Crystal	Symmetry	Case	Method	Result	lab value
Cu7O3	Cmce	-	r2SCAN	magnetic moment 0.0 Bohr magnetons per atom	-
GaV2O4	P2/c, monoclinic	-	r2SCAN+U	magnetic moment 0.0 Bohr magnetons per atom	-
HfRuTaO7	Cc, monoclinic	-	r2SCAN+rVV10	E_f -2.6 eV/atom	-
Mg2NbN3(10-12)	P-3m1, trigonal	-	r2SCAN	surface energy 1.1 J m⁻²	-
In2SnO5	P1, triclinic	-	r2SCAN+rVV10	magnetic moment 0.0 Bohr magnetons per atom	-
Sr2MgIrO6	I4/m, tetragonal	-	r2SCAN	magnetic moment 0.0 Bohr magnetons per atom	-
Ta4H3	I-43d	face: (1 1 0), rich: H	r2SCAN	E_surf of the energetically preferred (110) termination in the H-rich limit 1.38 J m⁻²; work function Φ of the lowest-energy (110) surface termination at the H-rich limit 4.07 eV	-
PtCrO2	R-3m, rhombohedral	-	r2SCAN+U	magnetic moment 0.0 Bohr magnetons per atom	-
Ru2AgGe	P21	-	r2SCAN	E_f -0.1 eV/atom	-
CdFeInO4	Imma, orthorhombic	-	r2SCAN+U	magnetic moment 0.0 Bohr magnetons per atom	-
Ta4Ru5	P-1, triclinic	non-spin-polarized	r2SCAN	E_f -0.4 eV/atom	-
NaCaGd2Y3O5Br2Cl4	Cm, monoclinic	-	r2SCAN	maximum local magnetic moment 6.88 μ_B; magnetisation μ_0M 0.00 T; energy gain of the FM state over the most stable alternative spin configuration -39 meV per magnetic atom	-
Co2NiPd	P4/mmm, tetragonal	-	r2SCAN	E_f 0.0 eV/atom	-
KF	Cmcm	no spin	r2SCAN	theoretical band gap E_g 7.2 eV	KF (Fm-3m): band gap 10.8 eV
Li2NiMo3N6(0001)	P6322, hexagonal	-	r2SCAN	work function 3.3 eV	-
L21 Co2CrSi	-	double counting: fixed, bands: pbesol, kelvin: 600	PBEsol+DMFT at 600 K with a fixed double counting, paramagnetic	DMFT gap in the paramagnetic phase 0.0 eV; largest screened local moment along one axis from paramagnetic DMFT 2.70 μ_B; maximum instantaneous local moment along a single axis (DMFT) 3.12 μ_B	-
LiCdCo2Mn4S8(1 1 2)	P-42m, tetragonal	-	r2SCAN	surface energy 0.7 J m⁻²	-
Cs2Hg3Sn2	I213	-	r2SCAN	magnetic moment 0.0 Bohr magnetons per atom	-
titanium monoxide	Pm-3m, cubic	non-spin-polarized	r2SCAN+U	E_f -2.5 eV/atom	TiO (α): formation enthalpy -542.66 kJ/mol (298 K)
LaVMn2	P4/nmm, tetragonal	-	r2SCAN	E_f -0.1 eV/atom	-
BaCrAs	P4/nmm, tetragonal	-	r2SCAN+rVV10	maximum local magnetic moment 3.71 μ_B; magnetisation μ_0M 0.00 T; abs((N_↑ − N_↓)/(N_↑ + N_↓)) at E_F 0.00 %; energy gain of the FM state over the most stable alternative spin configuration -363 meV per magnetic atom	-
Ag2CuO(SeO3)	P21/m, monoclinic	-	r2SCAN+rVV10	volume 13 Å3/atom	-
LaY2AlO6	Cmc21, orthorhombic	-	r2SCAN	volume 14 Å3/atom	-
hcp zirconium	-	-	r2SCAN	density 6.45 g cm⁻³; energy relative to competing phases 12 meV/atom; E_coh 5.68 eV/atom; DOS(E_F) 0.76 per eV per atom	density 6.49 g/cm³ (hexagonal), cohesive energy 609.8 kJ/mol